Formula & Symmetry & Case & Theory & Remark & Result \\
\hline
Sb$_3$Ga$_2$N$_4$As & No. 160 & same cell size and shape as In$_3$Ga$_2$N$_4$As & r2SCAN & without LO-TO splitting & highest zone-center phonon frequency 596 cm-1 \\
BaPbHf2O6 & Imm2 & - & HSE06+BSE & - & refractive index at 589 nm with excitons 2.388 \\
Ta$_3$ZrW$_2$ & No. 123 & uniaxial ε_[001] = +3%, ε$_⊥$ = 0 & WC & - & density of states within about 0.2 eV of the Fermi level 0.994 states/eV per atom \\
AgCuAl$_2$Te$_4$ & No. 82 & ε$_{biax}$ = +2% in the (100) plane & PBEsol & doubtful & static dielectric constant 12 \\